We ran LAK on r2SCAN geometries on a Zn atom (bonded to 3 O; 3.50 Å from the defect) at an O vacancy holding one H (charge -1; as H on metal; the missing O was bonded to 2 Ga and 1 Zn; nearest metals Ga at 1.4 Å, Zn at 1.9 Å, Ga at 2.3 Å, Ga at 3.0 Å and Zn at 3.4 Å) in InGaZnO4 in the amorphous phase (remark: such values missed their lab check; a learned potential made the glass; it may ionize in a larger cell; metals trap two of the electrons, and in HSE06 such forms are almost never as stable as charge +1) and found that its ⁶⁷Zn quadrupolar coupling constant C_Q is 52.8 MHz.
When a Zn atom (bonded to 4 O at 1.91 to 2.01 Å) in amorphous InZnO_x (In/Zn = 1/1) (defect-free, quenched sample 5) is calculated with r2SCAN (remark: such values missed their lab check; a learned potential made the glass; the sign means little, as η is near 1), the ⁶⁷Zn quadrupolar coupling constant C_Q is -13.6 MHz and the electric field gradient asymmetry parameter is 0.96.
When a Zn atom (bonded to 5 O at 2.01 to 2.35 Å) in amorphous InZnO_x (In/Zn = 5/1) (defect-free, quenched sample 4) is calculated with r2SCAN (remark: such values missed their lab check; a learned potential made the glass), the ⁶⁷Zn quadrupolar coupling constant C_Q is 28.0 MHz and the electric field gradient asymmetry parameter is 0.59.
When a Zn atom (bonded to 5 O; 3.91 Å from the defect) at an O vacancy holding one H (charge -1; as H on metal; the missing O was bonded to 2 In and 2 Zn; nearest metals Zn at 2.1 Å, In at 2.2 Å, In at 2.3 Å, Zn at 2.8 Å and Zn at 3.0 Å) in amorphous InZnO_x (In/Zn = 1/3) is calculated with LAK on r2SCAN geometries (remark: such values missed their lab check; a learned potential made the glass; it may ionize in a larger cell; metals trap two of the electrons, and in HSE06 such forms are almost never as stable as charge +1), the ⁶⁷Zn quadrupolar coupling constant C_Q is -27.0 MHz.
We ran HSE06 on r2SCAN geometries on a Zn atom (bonded to 4 O; 2.83 Å from the defect) at an O vacancy with one H 2.1 Å away (charge -1; as H on metal; the missing O was bonded to 1 Ga and 3 Zn; the metals nearest to the vacant site are Ga at 1.5 Å, Zn at 1.7 Å, Zn at 1.8 Å, Zn at 2.0 Å and Zn at 3.3 Å) in amorphous In-Ga-Zn oxide (In:Ga:Zn = 1:1:2) (remark: such values missed their lab check; a learned potential made the glass; it may ionize in a larger cell; metals trap two of the electrons, and in HSE06 such forms are almost never as stable as charge +1) and found that its ⁶⁷Zn quadrupolar coupling constant C_Q is 21.8 MHz.
We ran HSE06 on r2SCAN geometries on a Zn atom (bonded to 4 O; to 5 O without the defect; 2.52 Å from the defect) at an O vacancy (charge +2; the missing O was bonded to 2 Ga and 1 Zn; nearest metals Ga at 2.0 Å, Zn at 2.5 Å, Zn at 3.1 Å, Ga at 3.2 Å and Zn at 3.4 Å) in amorphous In-Ga-Zn-O (In:Ga:Zn = 1:3:6) (remark: such values missed their lab check; a learned potential made the glass; includes a lasting rearrangement of the glass; the sign means little, as η is near 1) and found that its ⁶⁷Zn quadrupolar coupling constant C_Q is -18.8 MHz.
When a Zn atom (bonded to 4 O at 1.92 to 2.11 Å) in amorphous In-Ga-Zn oxide (In:Ga:Zn = 5:1:6) (defect-free, quenched sample 5) is calculated with HSE06 on r2SCAN geometries (remark: such values missed their lab check; a learned potential made the glass), the ⁶⁷Zn quadrupolar coupling constant C_Q is 30.8 MHz.
We ran r2SCAN on a Zn atom (bonded to 4 O at 1.87 to 2.02 Å) in amorphous In-Ga-Zn oxide (In:Ga:Zn = 1:2:1) (defect-free, quenched sample 8) (remark: such values missed their lab check; a learned potential made the glass) and found that its ⁶⁷Zn quadrupolar coupling constant C_Q is -22.4 MHz and its electric field gradient asymmetry parameter is 0.77.